{"formula": "hydroxylated α-cristobalite SiO2(101) (single silanols, 4.9 OH/nm²)", "case": "band of the O-H stretch of weakly hydrogen-bonded OH bonded to Si (the higher in wavenumber of 2 such; one mode per cell) at the reacting site before the step O-SiMe3* + Sn(NMe2)4 → O-Sn(NMe2)3* + SiMe3(NMe2) (earlier: SiMe3(NMe2) binds at O-H and loses NMe2 as HNMe2), 1.6 nm² supercell", "xc": "rev-vdW-DF2", "remark": "such values missed their lab check in r2SCAN+rVV10", "ν̃_harm [cm⁻¹]": 3619}